DFT results

transition-state theory on r2SCAN+rVV10 gives tricarbonyl(trimethylenemethane)ruthenium adsorbed on a full inhibitor layer of butanethiol (bound by BuSH → C4H9S* + ½ H2; 6.1 per nm²), less one molecule per cell, on pristine Cu(111) (in-plane cell area 1.48 nm²) (remark: not checked against measurements; with estimated vibrations) a common logarithm of k_des in s⁻¹ for the molecularly adsorbed species leaving intact at 150 °C of 12.2.
transition-state theory on r2SCAN+rVV10 predicts that tricarbonyl(cycloheptatriene)molybdenum adsorbed on a full inhibitor layer of (dimethylamino)trimethylsilane (bound by SiMe3(NMe2) + H* → SiC3H9* + C2H7N; 2.8 per nm²) on amorphous SiO2 with 4.1 OH per nm² (1.45 nm² cell) (remark: not checked against measurements; one patch of a glass that a learned potential made; the slab has a lower form; with estimated vibrations) has a common logarithm of k_des in s⁻¹ for the molecularly adsorbed species leaving intact at 150 °C of 11.9.
transition-state theory on optB88-vdW//r2SCAN+rVV10 gives bis(ethylbenzene)molybdenum adsorbed on a full inhibitor layer of acetic acid (bound by AcOH → C2H3O2* + ½ H2; 5.6 per nm²) on bare (100) face of TiN (in-plane cell area 1.78 nm²) (remark: not checked against measurements; with estimated vibrations) a common logarithm of k_des in s⁻¹ for the molecularly adsorbed species leaving intact at 150 °C of 11.0 and a common logarithm of k_des in s⁻¹ for the molecularly adsorbed species leaving intact at 250 °C of 12.4.
transition-state theory on r2SCAN+rVV10 predicts that tetrakis(dimethylamido)hafnium adsorbed on a full inhibitor layer of 2,2,6,6-tetramethyl-3,5-heptanedione (enol) (bound by Hthd + NH2* → C11H19O2* + NH3; 1.7 per nm²) on a-Si₃N₄ with 4.3 NH₂/nm² and 4.3 NH/nm² (in-plane cell area 1.16 nm²) (remark: not checked against measurements; one patch of a glass that a learned potential made; the slab has a lower form; with estimated vibrations) has a common logarithm of k_des in s⁻¹ for the molecularly adsorbed species leaving intact at 150 °C of 12.3.
transition-state theory on ωB97M-V//r2SCAN+rVV10 gives (cyclopentadienyl)tris(dimethylamido)hafnium adsorbed on a full inhibitor layer of trimethoxy(propyl)silane (bound by Si(nPr)(OMe)3 + H* → SiC5H13O2* + CH4O; 2.5 per nm²) on amorphous HfO₂ with 6.7 OH/nm² (in-plane cell area 1.19 nm²) (remark: not checked against measurements; one patch of a glass that a learned potential made; with estimated vibrations) a common logarithm of k_des in s⁻¹ for the molecularly adsorbed species leaving intact at 150 °C of 10.6 and a common logarithm of k_des in s⁻¹ for the molecularly adsorbed species leaving intact at 250 °C of 12.3.
transition-state theory on r2SCAN+rVV10 gives bis(cyclopentadienyl)dimethylhafnium adsorbed on Si(100)-(2×1):H with one H per dimer atom (in-plane cell area 1.18 nm²) (remark: not checked against measurements) a common logarithm of k_des in s⁻¹ for the molecularly adsorbed species leaving intact at 150 °C of 12.4.
transition-state theory on r2SCAN+rVV10 predicts that tricarbonyl(trimethylenemethane)ruthenium adsorbed on a full inhibitor layer of butylphosphonic acid (bound by BuPO3H2 + OH* → PC4H10O3* + H2O; 3.4 per nm²), less one molecule per cell, on amorphous TiO₂ with 4.1 OH/nm² (in-plane cell area 1.46 nm²) (remark: not checked against measurements; a better pose may have been missed; one patch of a glass that a learned potential made; the reference layer relaxed to a lower form; with estimated vibrations) has a common logarithm of k_des in s⁻¹ for the molecularly adsorbed species leaving intact at 150 °C of 12.4.
transition-state theory on optB88-vdW//r2SCAN+rVV10 predicts that (2,4-dimethylpentadienyl)(ethylcyclopentadienyl)ruthenium adsorbed on a full inhibitor layer of acetic acid (bound by AcOH → C2H3O2* + ½ H2; 7.6 per nm²) on bare Ru(0001) (1.57 nm² cell) (remark: not checked against measurements; with estimated vibrations) has a common logarithm of k_des in s⁻¹ for the molecularly adsorbed species leaving intact at 150 °C of 12.6.
transition-state theory on rev-vdW-DF2//r2SCAN+rVV10 gives MoO2Cl2 adsorbed on a full inhibitor layer of (dimethylamino)trimethylsilane (bound by SiMe3(NMe2) → SiC5H14N* + ½ H2; 1.8 per nm²) on pristine Pt(111) (in-plane cell area 1.67 nm²) (remark: not checked against measurements; with estimated vibrations) a common logarithm of k_des in s⁻¹ for the molecularly adsorbed species leaving intact at 250 °C of 12.7.
transition-state theory on optB88-vdW//r2SCAN+rVV10 predicts that tetrakis(dimethylamido)hafnium adsorbed on a full inhibitor layer of ethanol (bound by EtOH → C2H5O* + ½ H2; 6.7 per nm²) on pristine W(110) (in-plane cell area 1.48 nm²) (remark: not checked against measurements; with estimated vibrations) has a common logarithm of k_des in s⁻¹ for the molecularly adsorbed species leaving intact at 150 °C of 9.4, a common logarithm of k_des in s⁻¹ for the molecularly adsorbed species leaving intact at 250 °C of 11.3 and a common logarithm of k_des in s⁻¹ for the molecularly adsorbed species leaving intact at 350 °C of 12.5.
transition-state theory on optB88-vdW//r2SCAN+rVV10 predicts that a full inhibitor layer of pyridine (bound by pyridine → pyridine*) on amorphous Ta₂O₅ with 4.7 OH/nm² (1.27 nm² periodic slab, molecular surface concentration 1.6 nm⁻²) (remark: r2SCAN+rVV10 missed its lab check on layers' densities and losses; one more molecule would fit; one patch of a glass that a learned potential made; the slab has a lower form) has a common logarithm of k_des in s⁻¹ for the molecularly adsorbed species leaving intact at 150 °C of 2.5, a common logarithm of k_des in s⁻¹ for the molecularly adsorbed species leaving intact at 250 °C of 5.3, a common logarithm of k_des in s⁻¹ for the molecularly adsorbed species leaving intact at 350 °C of 7.2 and a common logarithm of k_des in s⁻¹ for the molecularly adsorbed species leaving intact at 450 °C of 8.5.
transition-state theory on HSE06-D3(BJ)//r2SCAN+rVV10 predicts that MoOCl4 adsorbed on a full inhibitor layer of butylphosphonic acid (bound by BuPO3H2 + OH* → PC4H10O3* + H2O; 5.4 per nm²) on amorphous Al₂O₃ with 7.2 OH/nm² (in-plane cell area 1.11 nm²) (remark: not checked against measurements; one patch of a glass that a learned potential made; the reference layer relaxed to a lower form; the slab has a lower form; with estimated vibrations) has a common logarithm of k_des in s⁻¹ for the molecularly adsorbed species leaving intact at 250 °C of 12.3.
transition-state theory on optB88-vdW//r2SCAN+rVV10 gives tetrakis(dimethylamido)hafnium adsorbed on a full inhibitor layer of bis(dimethylamino)dimethylsilane (bound by SiMe2(NMe2)2 + H* → SiC4H12N* + C2H7N; 2.3 per nm²) on monoclinic ZrO₂(1̄11), hydroxylated (4.5 bridging OH per nm²) (in-plane cell area 1.33 nm²) (remark: not checked against measurements; the reference layer relaxed to a lower form; with estimated vibrations) a common logarithm of k_des in s⁻¹ for the molecularly adsorbed species leaving intact at 150 °C of 11.3 and a common logarithm of k_des in s⁻¹ for the molecularly adsorbed species leaving intact at 250 °C of 12.8.
transition-state theory on optB88-vdW//r2SCAN+rVV10 predicts that tricarbonyl(trimethylenemethane)ruthenium adsorbed on a full inhibitor layer of aniline (bound by aniline → C6H6N* + ½ H2; 2.6 per nm²) on bare Mo(110) (1.54 nm² cell) (remark: not checked against measurements; with estimated vibrations) has a common logarithm of k_des in s⁻¹ for the molecularly adsorbed species leaving intact at 150 °C of 11.7 and a common logarithm of k_des in s⁻¹ for the molecularly adsorbed species leaving intact at 250 °C of 12.8.
transition-state theory on rev-vdW-DF2//r2SCAN+rVV10 predicts that HfCl4 adsorbed on a full inhibitor layer of butylphosphonic acid (bound by BuPO3H2 + OH* → PC4H10O3* + H2O; 5.6 per nm²), less one molecule per cell, on native copper oxide modeled as Cu₂O(100) with 5.6 bridging OH nm⁻² (in-plane cell area 1.43 nm²) (remark: not checked against measurements; the adsorbed precursor has a lower state, perhaps behind a barrier; the reference layer relaxed to a lower form; with estimated vibrations) has a common logarithm of k_des in s⁻¹ for the molecularly adsorbed species leaving intact at 150 °C of 12.6.
transition-state theory on rev-vdW-DF2//r2SCAN+rVV10 gives SiH3Cl adsorbed on amorphous Si2N2O with 1.7 NH2, 3.4 OH and 3.4 NH per nm² (1.18 nm² cell) (remark: not checked against measurements; one patch of a glass that a learned potential made; the slab has a lower form) a common logarithm of k_des in s⁻¹ for the molecularly adsorbed species leaving intact at 150 °C of 12.5.
transition-state theory on r2SCAN+rVV10 predicts that HfCl4 adsorbed on a full inhibitor layer of butanethiol (bound by BuSH + OH* → C4H9S* + H2O; 5.2 per nm²) on amorphous InGaZnO4 with 6.9 OH per nm² (1.16 nm² cell) (remark: not checked against measurements; one patch of a glass that a learned potential made; the slab has a lower form; with estimated vibrations) has a common logarithm of k_des in s⁻¹ for the molecularly adsorbed species leaving intact at 150 °C of 12.9.